Calculated properties

Mg4CdSe5 (P3m1, No. 156), V_Se center, at (0, 0, 0.72) on Wyckoff site 1a, growth optimized to form this defect by r2SCAN+rVV10 with HSE06 band edges => formation energy at the VBM for charge state +2 -0.70 eV, formation energy at the VBM for charge state +1 0.65 eV, formation energy at the VBM for charge state 0 1.51 eV, formation energy at the VBM for charge state -1 3.93 eV, formation energy at the VBM for charge state -2 6.54 eV
Cu2MgSnSe4 (I-4), Se vacancy, in the growth that favours it most by r2SCAN with HSE06 band edges (remark: further charges may be stable) => formation energy at the VBM for charge state 0 1.44 eV
cristobalite-like BPO4, F_O center, defect formation energy minimized over growth conditions by r2SCAN with HSE06 band edges => formation energy at the VBM for charge state +1 -3.16 eV, formation energy at the VBM for charge state 0 2.50 eV, formation energy at the VBM for charge state -1 7.75 eV
Cd2AsCl2 (P2_1/c, No. 14), V_Cd center, Wyckoff site 4e at 0.44, 0.59, 0.24, growth conditions giving the lowest defect formation energy by r2SCAN+rVV10 with HSE06 band edges (remark: further charges may be stable) => formation energy at the VBM for charge state -2 2.73 eV